DFT results

CaC8O4F4·4H2O (P2_1/m) by r2SCAN+rVV10 → distance to the convex hull 215 meV per atom, cohesive energy of the solid 4.92 eV/atom, volumetric mass density 2.18 g/cm^3
Ga2IrRuLa (I-4m2) by r²SCAN → shear modulus 44.6 GPa, E-modulus 119 GPa, Poisson coefficient 0.34, volumetric mass density 10.1 g/cm^3, hydrostatic bulk modulus 122 GPa, universal anisotropy index A^U 0.44
C10H26Co3N4O20P4 (P-1) by r2SCAN+U+rVV10 shifted to the HSE06 gap → zero-frequency electronic refractive index 1.67, electronic dielectric constant 2.80, refractive index at 589 nm 1.69, long-wavelength birefringence 0.101, birefringence Δn at 589 nm 0.109, Abbe's number 51
LiYbNb2O6F (I-4m2) by r²SCAN → lightness (L*) 37, color coordinate a* 0.00, b* (CIELAB color) -4, C*ab 4
Ir5Co3 (Cmmm) by r²SCAN → n(Co 3d) per atom summed over filled states 7.6, normalized first moment of the occupied Co 3d projected density of states about EF -2.92 eV, n(Ir 5d) per atom summed over filled states 7.9, normalized first moment of the occupied Ir 5d projected density of states about EF -3.66 eV
MnZn4OS4 (Cm) by r²SCAN → enthalpy of formation -1.1 eV/atom
Ga2RhCr (Fm-3m) by r²SCAN → enthalpy of formation -0.4 eV/atom
C9H12N6OS (P-1) by r2SCAN+rVV10 → shortest H–N bond length 1.01 Å, shortest C–H bond length 1.08 Å, shortest C–O bond length 1.26 Å, shortest C–N bond length 1.29 Å, shortest C–S bond length 1.78 Å
Sc5CoRu4 (P4/mmm) by r²SCAN → optical absorption per unit volume of a small spherical particle in water between 400 and 700 nm 14 μm²/μm³, optical absorption per unit volume of a small spherical particle in water between 700 and 1350 nm 9.2 μm²/μm³
Ba5As2OSe (Cmc21) by r2SCAN+rVV10 shifted to the HSE06 gap → refractive index along the a axis at 589 nm 2.97, refractive index along the b axis at 589 nm 3.21, index of refraction for c-polarized light (589 nm) 3.09
In5Ru4La9 (I4/mmm) by r²SCAN → enthalpy of formation -0.5 eV/atom
Fe9Hf2La (R-3m) by r²SCAN → net spin moment 1.6 μB per atom